DFT results

The (001) surface plane of monoclinic Pt7Co5 in #8 (terminated by CoPt2 over Co2Pt and, on the other side, terminated by 3 Pt over Co2Pt) was studied in r2SCAN meta-GGA, where its average surface formation energy equals 1.93 J m⁻² and its average tensile surface stress (τ11 + τ22)/2 equals 2.8 N/m. Within r²SCAN+rVV10, the (01-120) surface plane of rhombohedral ordered Hg0.2Cd0.8Te in #160 (terminated by HgCd4Te5 over HgCd4Te5) is found to have an average surface formation energy of 0.35 J m⁻² and an average tensile surface stress (τ11 + τ22)/2 of 0.3 N/m. The (11-21) surface plane of hexagonal Zn6Gd2Ge3 in #189 (terminated by a half layer of Zn over 4 Zn and, on the other side, terminated by a half layer of Zn over Ge) was studied in r2SCAN meta-GGA, where its average surface formation energy equals 1.08 J m⁻² and its average tensile surface stress (τ11 + τ22)/2 equals 1.3 N/m. The (010) surface plane of orthorhombic AuCuRhMg in #47 (terminated by MgAu over RhCu and, on the other side, terminated by RhCu over MgAu) was studied in r2SCAN meta-GGA, where its average surface formation energy equals 1.71 J m⁻² and its average tensile surface stress (τ11 + τ22)/2 equals 1.6 N/m. Within r2SCAN meta-GGA, the (101) surface of NbMo7 in P4/mmm (ending in half a plane of Mo over NbMo and, on the other side, ending in half a plane of Mo over 2 Mo and 2 Mo) is found to have an average surface formation energy of 3.26 J m⁻² and an average tensile surface stress (τ11 + τ22)/2 of 1.9 N/m. The (001) surface plane of orthorhombic LaTaON2 (lanthanum tantalum oxynitride) in #69 (terminated by TaON over LaN and, on the other side, terminated by LaN over TaON) was studied in r2SCAN meta-GGA, where its average surface formation energy equals 1.52 J m⁻², its filled surface-state level above Ev equals 0.23 eV and its average tensile surface stress (τ11 + τ22)/2 equals 0.4 N/m. Within r2SCAN meta-GGA, the (10-11) surface plane of rhombohedral Al9Sr5 in #166 (terminated by Sr over Al and, on the other side, terminated by Sr over Sr and Al) is found to have an average surface formation energy of 0.76 J m⁻² and an average tensile surface stress (τ11 + τ22)/2 of 0.6 N/m. Within r2SCAN meta-GGA, the (11-21) surface plane of ZrNiAl-type RuScSi (terminated by 2 Si over 2 Sc and, on the other side, terminated by RuSi over Sc) is found to have an average surface formation energy of 2.06 J m⁻² and an average tensile surface stress (τ11 + τ22)/2 of 1.7 N/m. Within r2SCAN meta-GGA, the (10-11) surface plane of rhombohedral Cr8Mn3AgS16 in #160 (terminated by S over S, Mn, 2 Cr (out of 3 Cr) and Ag and, on the other side, terminated by Cr (out of 3 Cr) over 2 S) is found to have an average surface formation energy of 0.87 J m⁻² and an average tensile surface stress (τ11 + τ22)/2 of 0.2 N/m. Within r2SCAN meta-GGA, the (001) surface plane of tetragonal Fe4MnB2P in #140 (terminated by P over 2 Fe and, on the other side, terminated by 2 Fe over MnB2) is found to have an average surface formation energy of 2.07 J m⁻² and an average tensile surface stress (τ11 + τ22)/2 of 1.1 N/m. Within r2SCAN meta-GGA, the (0001) surface plane of hexagonal Ga3Zr5 in #193 (terminated by Zr3Ga3 over 2 Zr and, on the other side, terminated by 2 Zr over Zr3Ga3) is found to have an average surface formation energy of 1.72 J m⁻² and an average tensile surface stress (τ11 + τ22)/2 of 0.6 N/m. Within r2SCAN meta-GGA, the (100) surface plane of fluorite-type In2Pt (terminated by Pt over 2 In and, on the other side, terminated by 2 In over Pt) is found to have an average surface formation energy of 1.26 J m⁻² and an average tensile surface stress (τ11 + τ22)/2 of 0.0 N/m. The (111) surface plane of cubic Al18Cr2Mg3 in #227 (terminated by 3 Al over Mg3Cr and, on the other side, terminated by Mg over 3 Al) was studied in r2SCAN meta-GGA, where its average surface formation energy equals 1.07 J m⁻² and its average tensile surface stress (τ11 + τ22)/2 equals 2.1 N/m. The (111) surface plane of cubic double perovskite strontium ferromolybdate (terminated by Fe over SrO3 and, on the other side, terminated by SrO3 over Mo) was studied in r2SCAN meta-GGA, where its average surface formation energy equals 1.24 J m⁻² and its average tensile surface stress (τ11 + τ22)/2 equals -0.9 N/m. The (001) surface plane of tetragonal Ir3Ni4 in #139 (terminated by Ni over Ir and Ni and, on the other side, terminated by Ni over Ir and Ir) was studied in r2SCAN meta-GGA, where its average surface formation energy equals 2.37 J m⁻² and its average tensile surface stress (τ11 + τ22)/2 equals 0.1 N/m. Within r²SCAN+rVV10, the (100) surface of Mg2Cd2Te3Se in C2 (ending in Mg (out of MgCd) over TeSe, MgCd and 2 Te and, on the other side, ending in Cd (out of MgCd) over 2 Te, MgCd and TeSe) is found to have an average surface formation energy of 0.57 J m⁻², a filled surface-state level above Ev of 0.41 eV and an average tensile surface stress (τ11 + τ22)/2 of -0.3 N/m. Within r2SCAN meta-GGA, the (001) surface plane of tetragonal CuAg2AsS4 in #82 (terminated by Ag (out of AgCu) over 2 S and, on the other side, terminated by Cu (out of AgCu) over 2 S) is found to have an average surface formation energy of 0.32 J m⁻² and an average tensile surface stress (τ11 + τ22)/2 of 0.2 N/m. Within r2SCAN meta-GGA, the (001) surface plane of monoclinic Ta2MnSe4 in #12 (terminated by Se over Mn and Ta and, on the other side, terminated by Se over Ta) is found to have an average surface formation energy of 0.96 J m⁻² and an average tensile surface stress (τ11 + τ22)/2 of 0.1 N/m. The (101) surface plane of tetragonal Ca2MnO4 (dicalcium manganate) in #139 (terminated by MnO over O and, on the other side, terminated by O over Ca) was studied in r²SCAN+U, where its average surface formation energy equals 1.55 J m⁻², its filled surface-state level above Ev equals 0.16 eV, its unoccupied surface-state depth (Ec − Ess) equals 0.30 eV and its average tensile surface stress (τ11 + τ22)/2 equals 0.6 N/m. The (001) surface of La4Pd3Ga in Pmm2 (ending in La over Ga and, on the other side, ending in La over Pd, Pd, La and La) was studied in r2SCAN meta-GGA, where its average surface formation energy equals 0.68 J m⁻² and its average tensile surface stress (τ11 + τ22)/2 equals 1.0 N/m. Within r2SCAN meta-GGA, the (101) surface of Cu2HgSnS4 in I-42m (ending in half a plane of Hg over S) is found to have an average surface formation energy of 0.44 J m⁻² and an average tensile surface stress (τ11 + τ22)/2 of -0.2 N/m. Within r2SCAN meta-GGA, the (100) surface plane of cubic OsSmBa2O6 in #225 (terminated by SmOsO4 over O and, on the other side, terminated by O over 2 Ba) is found to have an average surface formation energy of 1.14 J m⁻², a filled surface-state level above Ev of 0.45 eV and an average tensile surface stress (τ11 + τ22)/2 of 1.4 N/m. Within r2SCAN meta-GGA, the (011) surface plane of orthorhombic Cr3B4 in #71 (terminated by Cr over Cr and B and, on the other side, terminated by Cr over B) is found to have an average surface formation energy of 3.31 J m⁻² and an average tensile surface stress (τ11 + τ22)/2 of -0.2 N/m. Within r2SCAN meta-GGA, the (211) surface plane of cubic Bi5La3O12 in #217 (terminated by La2Bi2O over O and, on the other side, terminated by 2 La over Bi2O4) is found to have an average surface formation energy of 0.81 J m⁻², a filled surface-state level above Ev of 0.43 eV, an unoccupied surface-state depth (Ec − Ess) of 1.05 eV and an average tensile surface stress (τ11 + τ22)/2 of 0.3 N/m.